First-principles data

C8H17NSSi in P-1 was studied in HSE06, where its computed minimum direct band gap equals 3.91 eV and its computed fundamental gap including spin–orbit effects equals 3.89 eV. Al2VO4(OH)3 in C2/m was studied in HSE06, where its computed minimum direct band gap equals 5.26 eV and its computed fundamental gap including spin–orbit effects equals 5.19 eV. Within HSE06, monoclinic Na2ZnPtO4 in P2/m is found to have a computed minimum direct band gap of 3.08 eV, a computed fundamental gap including spin–orbit effects of 2.71 eV and a computed minimum direct band gap with spin-orbit coupling of 3.10 eV. triclinic C12H18Cu4I4N4 in P-1 was studied in HSE06, where its computed minimum direct band gap equals 3.81 eV, its computed fundamental gap including spin–orbit effects equals 3.70 eV and its computed minimum direct band gap with spin-orbit coupling equals 3.70 eV. Within HSE06, BaZnSbF7 in P21/c is found to have a computed minimum direct band gap of 5.94 eV, a computed fundamental gap including spin–orbit effects of 5.85 eV and a computed minimum direct band gap with spin-orbit coupling of 5.88 eV. monoclinic PbTiF5 in C2/c was studied in HSE06, where its computed minimum direct band gap equals 3.55 eV and its computed fundamental gap including spin–orbit effects equals 3.37 eV. orthorhombic Rb3InI4 in Cmmm was studied in r²SCAN+rVV10, where its computed minimum direct band gap equals 3.27 eV and its computed fundamental gap including spin–orbit effects equals 3.17 eV. Within HSE06, monoclinic Ag2CrO5 in C2/c is found to have a computed minimum direct band gap of 0.85 eV. Within r²SCAN+U, monoclinic Li2VOF4 in Cc is found to have a computed minimum direct band gap of 1.93 eV. Within r²SCAN+rVV10, monoclinic AgTeBr in P2_1/m is found to have a computed minimum direct band gap of 0.46 eV and a computed fundamental gap including spin–orbit effects of 0.14 eV. Within GW (G₀W₀@r²SCAN), orthorhombic Cs2Pt3Se4 in Fmmm is found to have a computed minimum direct band gap of 2.40 eV, a renormalisation factor Z at the valence-band maximum of 0.76, a Z(CBM) of 0.78, a computed fundamental gap including spin–orbit effects of 2.27 eV and a computed minimum direct band gap with spin-orbit coupling of 2.37 eV. CeAm2O4 in Pbam was studied in HSE06, where its computed minimum direct band gap equals 0.59 eV. Within r²SCAN+rVV10, orthorhombic C4H6BF4LiO2 in P2_12_12_1 is found to have a computed minimum direct band gap of 6.12 eV. Within HSE06, Ba2LaCr2TaO8 in P4/mmm is found to have a computed minimum direct band gap of 1.08 eV and a computed fundamental gap including spin–orbit effects of 1.07 eV. Within r²SCAN, trigonal CsHgScF6 in P312 is found to have a computed minimum direct band gap of 4.04 eV and a computed fundamental gap including spin–orbit effects of 3.90 eV. monoclinic Bi(HF)(BF4)2F in P2_1/m was studied in r²SCAN+rVV10, where its computed minimum direct band gap equals 6.71 eV and its computed fundamental gap including spin–orbit effects equals 4.96 eV. orthorhombic Ba2InZrS5 in Cmc2_1 was studied in HSE06, where its computed minimum direct band gap equals 0.46 eV. SrAgSeBr in R-3m was studied in HSE06, where its computed minimum direct band gap equals 2.49 eV and its computed fundamental gap including spin–orbit effects equals 2.40 eV. Within r²SCAN+rVV10, monoclinic Sr2PaP3 in C2/m is found to have a computed minimum direct band gap of 1.31 eV and a computed fundamental gap including spin–orbit effects of 1.20 eV. rhombohedral CaVO2 in R-3m was studied in GW (G₀W₀@r²SCAN), where its computed minimum direct band gap equals 2.91 eV, its computed fundamental gap including spin–orbit effects equals 2.87 eV, its renormalisation factor Z at the valence-band maximum equals 0.67 and its Z(CBM) equals 0.79. monoclinic Na3NiSc2O6 in C2/m was studied in r²SCAN+U, where its computed minimum direct band gap equals 0.79 eV. Within HSE06, monoclinic KLiZrTe3 in P2_1/m is found to have a computed minimum direct band gap of 0.92 eV, a computed fundamental gap including spin–orbit effects of 0.64 eV and a computed minimum direct band gap with spin-orbit coupling of 0.64 eV. Within r²SCAN, orthorhombic Cs4Mg3H10 in Cmce is found to have a computed minimum direct band gap of 3.90 eV. Within HSE06, cubic RbTaBr6 in F-43m is found to have a computed minimum direct band gap of 2.78 eV, a computed fundamental gap including spin–orbit effects of 2.60 eV and a computed minimum direct band gap with spin-orbit coupling of 2.60 eV. monoclinic K3SiH7 in C2/m was studied in HSE06, where its computed minimum direct band gap equals 4.00 eV and its computed fundamental gap including spin–orbit effects equals 3.50 eV. Within r²SCAN+rVV10, monoclinic C6H6N4O in P2_1/c is found to have a computed minimum direct band gap of 2.16 eV. tetragonal barium hydride iodide in P4/nmm was studied in HSE06, where its computed minimum direct band gap equals 3.58 eV, its computed fundamental gap including spin–orbit effects equals 3.46 eV and its computed minimum direct band gap with spin-orbit coupling equals 3.46 eV. orthorhombic LiTl2ZnCl5 in Cmc2_1 was studied in r²SCAN+rVV10, where its computed minimum direct band gap equals 3.28 eV and its computed fundamental gap including spin–orbit effects equals 2.69 eV. orthorhombic Sr2Cu3O5 in Immm was studied in HSE06, where its computed minimum direct band gap equals 2.91 eV. rhombohedral Bi2MgHfO6 in R3 was studied in HSE06, where its computed minimum direct band gap equals 4.34 eV, its computed fundamental gap including spin–orbit effects equals 3.81 eV and its computed minimum direct band gap with spin-orbit coupling equals 3.87 eV. Within HSE06, Tl2InVCl6 in P-1 is found to have a computed minimum direct band gap of 1.99 eV and a computed fundamental gap including spin–orbit effects of 1.98 eV. hexagonal Ca2Mg2CuP3 in P6_3/mmc was studied in r²SCAN, where its computed minimum direct band gap equals 1.74 eV.